Calculated properties

compound & space group & case & theory & remark & result \\
\hline
Ga1 In2 N5 Sc2 & Cm, monoclinic & oxygen replacing nitrogen (site 4 of 5), on 1 of 15 sublattice sites & r²SCAN & - & computed widest gap in the density of states around E_F 1.968 eV; computed HOMO-LUMO energy gap ΔE_HL 0.000 eV \\
Ag2 As1 K1 O4 & I-42m, tetragonal & (100) face, 8.8 Å thin film & PBEsol & - & electron affinity 4.66 eV \\
K2 Na1 Nb2 O9 Ta1 & Pm, monoclinic & - & PBEsol & doubtful & orientationally averaged effective hole mass (harmonic average) 1.522 m_0 \\
Ag4 Li3 Zn1 & Im-3m, cubic & - & r²SCAN & doubtful & ΔE_mix vs. Pm-3m AgZn and Pm-3m AgLi -29.56 meV per atom \\
C1 N1 Ta1 Ti1 & R3m, rhombohedral & (11-20) face, 7.7 Å thin film & PBEsol & - & average nearest-neighbor distance ⟨d_NN⟩ 2.067 angstrom; extent of the slab's atomic coordinates along the surface normal 6.200 angstrom; minimum interatomic distance 1.993 angstrom \\
C1 Nb1 & F-43m, cubic & (110) face, 3.4 Å thin film & revPBE & - & electronic density of states near the Fermi level (within about 0.2 eV) 1.007 states/eV per atom \\
MgZnO2 & Pmc21 & (010) surface, 5.6 Å film & PBEsol & - & surface energy σ 1.25 J m-2 \\
Ru5Ir & R32 & - & r²SCAN & - & lattice parameter along the a axis 4.699 angstrom; unit-cell edge length c 12.86 angstrom \\